r2SCAN+rVV10 run on Co-doped polar orthorhombic HfO2 (Pca2₁) with Co on 9.38% of cation sites and charge-compensating vacancies on 4.69% of O sites, zero stress, one Hf29Co3O61 special quasirandom structure (SQS) finished: average Bader charge per Co atom = 1.37 e, average Bader charge per Hf atom = 2.72 e, average Bader charge per O atom = -1.36 e
r2SCAN meta-GGA run on a-InGaZnO4 model prepared by cooling at 3 K/ps, Ga atom (bonded to 5 O; 3.42 Å from the defect) at an O vacancy (charge 0; the missing O was bonded to 1 In, 1 Ga and 2 Zn; nearest metals Zn at 1.7 Å, Ga at 1.8 Å, Zn at 2.3 Å, In at 2.4 Å and Zn at 2.9 Å) (remark: not checked against measurements; a learned potential made the glass; with the core hole its sign may differ) finished: initial-state contribution to the Ga 1s binding energy shift from the average over Ga atoms in the defect-free film = -0.09 eV, initial-state gallium 1s core-electron binding energy minus that of the same atom without the defect = -0.16 eV
transition-state theory on optB88-vdW//r2SCAN+rVV10 (no better than guessing on published processes) run on clean Cu(111) vs. amorphous SiO2 with 4.1 OH/nm², initial uptake of RuO4 after the inhibitor trimethoxy(phenyl)silane (100 Pa; a layer with a one-molecule gap in each cell wherever it stays), partial pressure of the precursor: 10 Pa (remark: r2SCAN+rVV10 missed its lab check on sticking probabilities; first steps on ideal surfaces, not a film's selectivity; one patch of a glass that a learned potential made; the slab has a lower form; this approach missed its lab check on selectivity; uptake on Cu(111) may be too high) finished: decadic logarithm of the uptake rate ratio r(Cu(111))/r(SiO2) at 250 °C = 7.8, decadic logarithm of the uptake rate ratio r(Cu(111))/r(SiO2) at 350 °C = 7.1
r2SCAN-D4//ωB97X-D3(BJ) run on the gas-phase ligand exchange Ru(C2H5)Cp(CO)2 + AlCl3 → RuCpCl(CO)2 + Al(C2H5)Cl2 (remark: not checked against measurements; the saddle lies below the separated products) finished: enthalpic barrier at 298 K from infinitely separated reactants along the singlet reaction path = 41.1 kJ/mol
r2SCAN+rVV10 run on initially bare NiAl(110), after adsorbing 26.0 H per nm², 0.92 nm² cell (remark: a rebuilt layer, which a real surface needn't reach) finished: mean QTAIM (Bader) atomic charge in the starting surface, surface Ni subsequently bonded to 1 added H = -1.76 e, mean Bader charge of surface Ni bonded to 1 added H, after modification = -1.62 e, initial mean bond distance to back-bonded Al neighbours, intact bonds, for surface Ni that takes up 1 added H = 2.480 Å, mean d(Ni–Al) of intact back bonds, post-modification, surface Ni with 1 added H = 2.477 Å
r2SCAN+rVV10 run on amorphous Si2N2O, reaction Si-N + H2O → Si-OH + H-N of one molecule with one Si-N bond, at one 1.87 Å bond picked for a low product, with the attacked Si bonded to 1 O and 3 N, and the leaving N to 3 Si at angles of 89° and 153° to the bond, at the transition state (remark: a learned potential made the glass; the highest of 2 saddles; a higher saddle may lie on the way) finished: Bader charge on the attacked Si atom = 3.13 e, Bader charge on the leaving N atom = -2.18 e, AIM charge on the oxygen atom from the reactant molecule = -1.37 e, net Bader charge on the transferring H = 0.60 e
HSE06-D3//r2SCAN+rVV10 run on SiH2Cl2 adsorbed on β-Si3N4(0001) with 6.0 OH and 6.0 NH per nm², coverage 0.67 per nm², intact (remark: not checked against measurements; the surface is metastable, as it has a lower form) finished: adsorption energy, negative when adsorption is favourable = -0.48 eV
rev-vdW-DF2//r2SCAN+rVV10 run on clean Ru(0001) surface, reaction HfCp(NMe2)3 → Hf(C5H5)(NMe2)2* + NMe2* (HfCp(NMe2)3 = (cyclopentadienyl)tris(dimethylamido)hafnium) at a full inhibitor layer of butanal (bound by butanal → C4H7O* + ½ H2; 3.8 per nm²), less one molecule per cell,, 1.57 nm² periodic slab model (remark: not checked against measurements; the inhibitors move aside, over an unknown barrier) finished: reaction energy with the products still adsorbed, referenced to the separated reactants = -0.74 eV
HSE06 + one-dimensional multiphonon theory run on 4H-silicon carbide (space group P6_3mc), substitutional tantalum on the silicon site (TaSi), at the k site of Si, total magnetic moment 0 μ_B for q = +1 and 1 μ_B for q = 0 (remark: from an extrapolated curve; other routes probably dominate; depends on where the coupling is taken; such values missed their lab check badly, and real capture can be far faster) finished: direct multiphonon electron capture cross-section at 300 K, charge state +1 = 4.1e-17 cm², direct multiphonon electron capture cross-section at 150 K, charge state +1 = 6e-17 cm², direct multiphonon electron capture cross-section at 450 K, charge state +1 = 3.6e-17 cm², electron trapping coefficient at 300 K via direct multiphonon emission, trap charge state +1 prior to capture = 8e-10 cm³/s, local Arrhenius activation energy of the electron-capture cross-section σn at about 300 K, trap charge +1 before capture = -0.01 eV
r2SCAN meta-GGA run on a-In–Ga–Zn–O with cation ratio In:Ga:Zn = 2:3:1, O atom (bonded to 1 In and 2 Ga; to 1 In, 2 Ga and 1 Zn without the defect; 3.84 Å from the defect) at interstitial H (charge -1; as a hydroxyl; nearest metals Ga at 2.5 Å, In at 2.5 Å, Ga at 2.6 Å, Ga at 3.0 Å and Ga at 3.0 Å) (remark: not checked against measurements; a learned potential made the glass; it may ionize in a larger cell; metals trap two of the electrons, and in HSE06 such forms are almost never as stable as charge +1; without the cell's charged background, about 0.2 eV higher per unit of positive charge; with the core hole its sign may differ) finished: initial-state contribution to the O 1s binding energy shift from the average over O atoms in the defect-free film = 0.01 eV, initial-state oxygen 1s core-electron binding energy minus that of the same atom without the defect = -0.06 eV
r2SCAN molecular dynamics run on HF-modified H:Si0.5Ge0.5(100)-(2×1) (0.8 added HF/nm², originally one H per dimer atom), recoil ejection of SiHF from the surface, COM kick to SiHF along the outward normal, E_recoil = 7.019 eV, 2 Si-Si bonds to slab, group's Si at depth 1.47 Å from topmost atom, A_cell = 1.22 nm², T = 0 K, one run finished: increase in potential energy at t = 10.3 fs = 0.86 eV, increase in potential energy at t = 20.8 fs = 2.18 eV, increase in potential energy at t = 34.3 fs = 3.43 eV, increase in potential energy at t = 52.3 fs = 4.67 eV, increase in potential energy at t = 79.3 fs = 5.28 eV, increase in potential energy at t = 115.3 fs = 5.40 eV
r2SCAN+rVV10 run on polar o-phase (Pca21) HfO2 (001) layer between two grounded Si-terminated NiSi2 (001) contacts, ferroelectric: 8 cation layers, single domain, electrodes: fluorite-type NiSi2 strained to the ferroelectric, interfaces: abrupt, polarization reference: cubic fluorite (remark: not checked against measurements; the electrode is strained by up to 6.7%; an electrode reconstructed) finished: out-of-plane polarisation at the film centre normalised to the bulk value = 97 %
r2SCAN+rVV10 run on a-SiO2, surface OH number density = 4.1 per nm², etch step (*O)SiF3 + H2O(g) → *OH + SiF3(OH)(g) (H2O breaking the last Si-O back bond; once the site has reacted with 2 HF), Si site with initial d(Si–F) = 1.56, 1.57, 1.57 Å and d(Si–O) = 1.60 Å, 1.45 nm² supercell (remark: one patch of a glass that a learned potential made; one site of one small amorphous model; the surface is metastable, as it has a lower form) finished: silicon-oxygen distance in the transition-state geometry, for the bond that forms = 1.71 Å, oxygen-hydrogen distance in the transition-state geometry, for the bond that forms = 1.19 Å, oxygen-hydrogen distance in the transition-state geometry, for the bond that breaks = 1.24 Å, silicon-oxygen distance in the transition-state geometry, for the bond that breaks = 1.90 Å, ω_imag at the TS, lower bound on its absolute value = 1060 cm⁻¹
rev-vdW-DF2//r2SCAN+rVV10 run on clean Mo(110) surface, reaction Ru(EtCp)2 → C14H17Ru* + H* (by C-H scission; Ru(EtCp)2 = bis(ethylcyclopentadienyl)ruthenium) at a full inhibitor layer of acetic acid (bound by AcOH → C2H3O* + O* + ½ H2; 3.9 per nm²), less one molecule per cell,, 1.54 nm² periodic slab model (remark: not checked against measurements) finished: energy of the transition state with respect to the separated reactants = 0.03 eV, barrier height measured from the adsorbed state = 1.07 eV, increase in TS energy caused by the inhibitor, relative to the uninhibited surface, each at its best site = 2.73 eV, reaction energy with the products still adsorbed, referenced to the separated reactants = -0.16 eV
HISS run on beta-gallium oxide (space group C2/m), substitutional carbon on the oxygen site (CO), 3-coordinate O site, mean O–Ga bond length 1.91 Å, spin-only moments 0 μB (charge +2) and 1 μB (charge +1), charge +1 in a higher-lying local minimum (remark: one charge is never the lowest (negative U); such barriers missed their lab check, and real ones can be far lower) finished: height of the crossing point above the initial-state minimum in the configuration coordinate diagram, electron capture at q = +2 = 0.06 eV, Marcus barrier height for electron trapping at the defect with charge +2 = 0.04 eV
r2SCAN+rVV10 run on otherwise Cl-passivated Si(001)-2×1 surface, reaction SiH4(g) → SiH3* + H* (dissociative adsorption) at the two atoms of one dimer (bare Si and bare Si), 2.36 nm² simulation cell finished: zero-point energy correction to the activation energy from the adsorbed state = -0.02 eV, ZPE correction to the transition state energy, referenced to the separated reactants = 0.03 eV, zero-point vibrational contribution to ΔE_ads in the pre-reaction state = 0.05 eV, ZPE contribution to the overall reaction energy, from the separated reactants to the product = 0.07 eV